Relaxed structures from a DFT study of Mg on Si's site next to Si on C's site in SiC (P63mc); 4H polytype

They can include metastable forms, forms that only their symmetry keeps from distorting, and reference structures, such as a clean host or a free molecule. Many lattices were held, and may come from another functional. Learned potentials proposed many of the starting structures, and made any amorphous part.

A supercell with the defect (47 C, 1 Mg and 48 Si atoms, charge +4), relaxed in r2SCAN:
96
Lattice="9.2337 5.3311 0 -9.2337 5.3311 0 0 5.3311 10.0772" pbc="T T T"
Mg 6.172 4.556 1.167
C -1.539 2.635 1.882
C 1.539 2.676 1.882
C -6.121 5.343 1.882
C -3.078 5.341 1.891
C -0.033 5.332 1.883
C 3.034 5.35 1.879
C 1.537 8.007 1.882
C 4.616 7.97 1.884
C -4.582 8.057 1.87
C -1.572 8.057 1.87
C 0.042 10.684 1.87
Si 0.016 1.789 2.528
Si -4.6 4.445 2.528
Si -1.558 4.442 2.53
Si 1.486 4.44 2.523
Si -6.175 7.109 2.523
Si 0.02 7.104 2.522
Si 3.063 7.12 2.53
Si 1.59 9.773 2.522
Si -3.078 7.098 2.551
Si 6.154 7.146 2.559
Si 4.302 4.36 2.713
Si -1.203 9.678 2.722
C -1.547 4.437 4.43
C 1.54 4.442 4.406
C -6.149 7.111 4.404
C -3.077 7.109 4.441
C -0.006 7.109 4.404
C 3.067 7.107 4.412
C 6.156 7.092 4.416
C 1.539 9.773 4.405
C 4.624 9.769 4.43
C 0.012 12.437 4.411
C -4.644 9.774 4.482
C -1.509 9.773 4.484
Si -3.079 5.325 5.039
Si 0.007 5.327 5.017
Si -7.689 8.001 5.038
Si 1.534 8.001 5.038
Si 4.6 7.985 5.024
Si 7.712 7.983 5.024
Si 3.07 10.66 5.016
Si 3.039 5.356 5.079
Si -4.626 7.982 5.058
Si -1.53 7.979 5.06
Si -3.079 10.667 5.055
Si 0.041 10.688 5.082
C 0.034 5.323 6.897
C -4.627 8.022 6.921
C -1.53 8.021 6.921
C 1.533 7.998 6.921
C 4.597 7.976 6.904
C -6.162 10.667 6.942
C -3.078 10.655 6.927
C 0.006 10.667 6.945
C 3.042 10.654 6.896
C -1.52 13.306 6.904
C 1.544 13.328 6.921
C 6.154 10.669 7.04
Si -1.405 6.285 7.485
Si 6.155 8.763 7.465
Si 3.062 8.883 7.538
Si 4.478 11.618 7.485
Si 0.014 14.213 7.537
Si 1.553 6.231 7.561
Si -6.173 8.901 7.564
Si -3.079 8.889 7.563
Si 0.015 8.9 7.564
Si -4.622 11.534 7.553
Si -1.536 11.533 7.554
Si 1.524 11.562 7.563
Si 6.153 10.718 9.009
C -1.51 6.225 9.405
C 3.064 8.885 9.434
C 6.156 8.872 9.383
C -4.614 11.548 9.449
C -1.542 11.547 9.449
C 4.583 11.558 9.405
C 0.014 14.215 9.433
C 1.539 6.219 9.454
C -6.149 8.884 9.455
C -3.079 8.884 9.454
C -0.008 8.882 9.454
C 1.538 11.55 9.457
Si 4.571 7.978 10.017
Si -9.216 10.646 10.048
Si -1.49 13.307 10.014
Si -4.61 8.003 10.067
Si -1.547 8.002 10.066
Si 1.525 7.993 10.068
Si 3.06 10.647 10.053
Si -6.153 10.658 10.067
Si -3.078 10.662 10.075
Si -0.003 10.655 10.067
Si 1.554 13.324 10.068

A supercell with the defect (47 C, 1 Mg and 48 Si atoms, charge +4), relaxed in HSE06:
96
Lattice="9.2337 5.3311 0 -9.2337 5.3311 0 0 5.3311 10.0772" pbc="T T T"
Mg 6.172 4.552 1.172
C -1.54 2.634 1.882
C 1.54 2.676 1.881
C -6.12 5.343 1.882
C -3.078 5.341 1.892
C -0.034 5.332 1.883
C 3.035 5.35 1.877
C 1.537 8.007 1.881
C 4.616 7.969 1.884
C -4.582 8.059 1.87
C -1.572 8.058 1.87
C 0.041 10.683 1.869
Si 0.016 1.789 2.528
Si -4.599 4.444 2.528
Si -1.559 4.44 2.529
Si 1.485 4.441 2.521
Si -6.174 7.108 2.521
Si 0.02 7.102 2.52
Si 3.063 7.12 2.53
Si 1.592 9.774 2.52
Si -3.078 7.098 2.552
Si 6.154 7.149 2.559
Si 4.29 4.353 2.718
Si -1.191 9.67 2.726
C -1.547 4.437 4.431
C 1.541 4.441 4.405
C -6.149 7.111 4.403
C -3.077 7.109 4.443
C -0.006 7.109 4.402
C 3.067 7.106 4.412
C 6.156 7.092 4.416
C 1.537 9.773 4.403
C 4.624 9.769 4.43
C 0.012 12.436 4.41
C -4.644 9.774 4.483
C -1.509 9.773 4.485
Si -3.079 5.325 5.041
Si 0.007 5.327 5.016
Si -7.689 8.001 5.037
Si 1.533 8.001 5.037
Si 4.6 7.985 5.024
Si 7.711 7.984 5.023
Si 3.07 10.66 5.014
Si 3.038 5.355 5.08
Si -4.626 7.982 5.058
Si -1.53 7.979 5.06
Si -3.079 10.667 5.053
Si 0.041 10.688 5.082
C 0.035 5.323 6.895
C -4.627 8.023 6.921
C -1.53 8.022 6.921
C 1.533 7.998 6.92
C 4.597 7.976 6.904
C -6.162 10.667 6.943
C -3.078 10.656 6.926
C 0.006 10.667 6.945
C 3.041 10.654 6.894
C -1.519 13.307 6.904
C 1.544 13.328 6.921
C 6.154 10.67 7.042
Si -1.404 6.286 7.484
Si 6.155 8.765 7.463
Si 3.062 8.883 7.537
Si 4.477 11.618 7.483
Si 0.014 14.214 7.536
Si 1.553 6.231 7.561
Si -6.173 8.901 7.564
Si -3.079 8.89 7.563
Si 0.015 8.9 7.564
Si -4.622 11.534 7.553
Si -1.536 11.534 7.554
Si 1.524 11.562 7.563
Si 6.153 10.719 9.012
C -1.51 6.225 9.402
C 3.064 8.885 9.433
C 6.156 8.874 9.383
C -4.613 11.548 9.448
C -1.543 11.547 9.449
C 4.583 11.558 9.402
C 0.014 14.215 9.432
C 1.538 6.22 9.453
C -6.149 8.884 9.455
C -3.079 8.884 9.453
C -0.008 8.882 9.454
C 1.538 11.55 9.456
Si 4.571 7.978 10.015
Si -9.217 10.646 10.046
Si -1.491 13.308 10.013
Si -4.61 8.003 10.066
Si -1.547 8.001 10.065
Si 1.526 7.994 10.067
Si 3.061 10.647 10.051
Si -6.153 10.659 10.066
Si -3.078 10.662 10.075
Si -0.003 10.655 10.066
Si 1.553 13.325 10.067

A supercell with the defect (47 C, 1 Mg and 48 Si atoms, charge +4), relaxed in PBEsol:
96
Lattice="9.2337 5.3311 0 -9.2337 5.3311 0 0 5.3311 10.0772" pbc="T T T"
Mg 6.178 4.6 1.178
C -1.539 2.634 1.882
C 1.542 2.676 1.881
C -6.119 5.342 1.881
C -3.078 5.339 1.892
C -0.035 5.33 1.883
C 3.031 5.352 1.875
C 1.535 8.007 1.88
C 4.615 7.969 1.884
C -4.581 8.053 1.869
C -1.572 8.053 1.868
C 0.045 10.686 1.865
Si 0.018 1.789 2.527
Si -4.599 4.442 2.529
Si -1.56 4.438 2.531
Si 1.485 4.44 2.521
Si -6.171 7.109 2.52
Si 0.016 7.103 2.52
Si 3.061 7.12 2.53
Si 1.591 9.774 2.519
Si -3.078 7.097 2.551
Si 6.154 7.143 2.557
Si 4.292 4.351 2.715
Si -1.185 9.665 2.727
C -1.547 4.436 4.431
C 1.542 4.441 4.404
C -6.148 7.11 4.403
C -3.077 7.108 4.442
C -0.006 7.108 4.402
C 3.066 7.106 4.411
C 6.156 7.091 4.416
C 1.536 9.772 4.402
C 4.624 9.768 4.43
C 0.013 12.436 4.41
C -4.642 9.775 4.485
C -1.511 9.774 4.489
Si -3.079 5.325 5.043
Si 0.008 5.326 5.015
Si -7.688 8.001 5.037
Si 1.532 8 5.037
Si 4.6 7.984 5.023
Si 7.712 7.982 5.023
Si 3.07 10.659 5.013
Si 3.039 5.356 5.079
Si -4.625 7.982 5.058
Si -1.531 7.978 5.06
Si -3.079 10.667 5.057
Si 0.041 10.689 5.083
C 0.037 5.321 6.894
C -4.626 8.025 6.921
C -1.531 8.024 6.922
C 1.532 7.997 6.92
C 4.594 7.975 6.904
C -6.162 10.667 6.943
C -3.078 10.655 6.928
C 0.005 10.667 6.947
C 3.038 10.652 6.893
C -1.517 13.305 6.904
C 1.545 13.327 6.92
C 6.153 10.67 7.036
Si -1.404 6.285 7.481
Si 6.155 8.763 7.462
Si 3.062 8.882 7.538
Si 4.476 11.618 7.48
Si 0.014 14.212 7.536
Si 1.552 6.232 7.561
Si -6.173 8.901 7.564
Si -3.08 8.889 7.565
Si 0.015 8.9 7.565
Si -4.622 11.534 7.555
Si -1.537 11.534 7.556
Si 1.524 11.563 7.564
Si 6.152 10.717 9.008
C -1.509 6.224 9.406
C 3.065 8.884 9.434
C 6.156 8.874 9.389
C -4.613 11.548 9.449
C -1.544 11.546 9.45
C 4.581 11.559 9.406
C 0.014 14.214 9.431
C 1.539 6.22 9.453
C -6.15 8.884 9.455
C -3.079 8.884 9.455
C -0.008 8.881 9.454
C 1.537 11.55 9.457
Si 4.575 7.98 10.019
Si -9.216 10.646 10.045
Si -1.494 13.308 10.016
Si -4.611 8.003 10.067
Si -1.546 8.001 10.065
Si 1.527 7.993 10.067
Si 3.06 10.646 10.052
Si -6.152 10.659 10.066
Si -3.078 10.661 10.076
Si -0.003 10.655 10.066
Si 1.553 13.324 10.067

A supercell with the defect (47 C, 1 Mg and 48 Si atoms, charge +4), relaxed in RPBE:
96
Lattice="9.2337 5.3311 0 -9.2337 5.3311 0 0 5.3311 10.0772" pbc="T T T"
Si -3.079 5.331 0
Mg 6.199 4.747 1.145
C -1.539 2.633 1.883
C 1.541 2.673 1.882
C -6.123 5.341 1.883
C -3.078 5.337 1.894
C -0.03 5.327 1.885
C 3.042 5.349 1.876
C -4.581 8.045 1.871
C -1.571 8.044 1.87
C 1.536 8.003 1.882
C 4.614 7.97 1.885
C 0.033 10.682 1.866
Si 0.016 1.787 2.53
Si -4.601 4.443 2.53
Si -1.558 4.439 2.531
Si 1.493 4.437 2.523
Si -6.17 7.109 2.522
Si -3.078 7.098 2.549
Si 0.017 7.1 2.521
Si 3.062 7.117 2.531
Si 1.585 9.77 2.521
Si 6.152 7.154 2.569
Si 4.323 4.352 2.703
Si -1.2 9.655 2.725
C -1.546 4.435 4.431
C 1.543 4.439 4.405
C -6.149 7.109 4.405
C -3.077 7.107 4.441
C -0.006 7.107 4.404
C 3.066 7.105 4.412
C 6.156 7.092 4.423
C 1.535 9.77 4.403
C 4.623 9.767 4.43
C 0.012 12.435 4.411
C -4.638 9.775 4.481
C -1.513 9.772 4.489
Si -3.079 5.324 5.038
Si 0.009 5.325 5.015
Si -7.688 8 5.038
Si 1.533 7.999 5.038
Si 4.598 7.984 5.026
Si 7.713 7.982 5.025
Si 3.069 10.659 5.013
Si 3.042 5.353 5.076
Si -4.625 7.982 5.055
Si -1.532 7.975 5.06
Si -3.079 10.666 5.058
Si 0.04 10.687 5.082
C 0.037 5.319 6.896
C -4.627 8.027 6.921
C -1.532 8.024 6.924
C 1.532 7.996 6.922
C 4.593 7.973 6.906
C 3.037 10.65 6.894
C -6.161 10.666 6.943
C -3.078 10.655 6.93
C 0.004 10.666 6.947
C -1.516 13.303 6.906
C 1.544 13.326 6.922
C 6.152 10.668 7.026
Si -1.4 6.286 7.482
Si 6.155 8.754 7.465
Si 3.062 8.881 7.542
Si 4.469 11.621 7.479
Si 0.014 14.211 7.541
Si 1.554 6.23 7.562
Si -6.174 8.901 7.565
Si -3.08 8.89 7.567
Si 0.015 8.899 7.566
Si -4.622 11.533 7.558
Si -1.537 11.532 7.559
Si 1.522 11.562 7.566
Si 6.149 10.711 8.969
C -1.519 6.219 9.413
C 3.066 8.883 9.437
C 6.156 8.879 9.394
C 4.587 11.555 9.409
C 0.012 14.212 9.434
C 1.538 6.219 9.454
C -6.15 8.883 9.456
C -3.079 8.884 9.456
C -0.009 8.88 9.456
C -1.544 11.548 9.453
C 1.538 11.548 9.458
C -4.613 11.551 9.452
Si 4.582 7.986 10.028
Si -9.217 10.643 10.046
Si -1.5 13.313 10.023
Si -4.61 8.003 10.067
Si -1.549 8 10.066
Si 1.527 7.992 10.069
Si 3.061 10.644 10.053
Si -6.152 10.66 10.067
Si -0.004 10.655 10.068
Si 1.552 13.323 10.068
